How well do first-principles methods describe SbCu (P63/mmc)?

### Lattice constant a
| source | value | notes |
|---|---|---|
| DFT (r2SCAN) | 4.181 Å | calculated |
| measured | 3.874 Å | NiAs type, 298 K |

### Lattice constant c
| source | value | notes |
|---|---|---|
| DFT (r2SCAN) | 5.092 Å | calculated |
| measured | 5.193 Å | NiAs type, 298 K |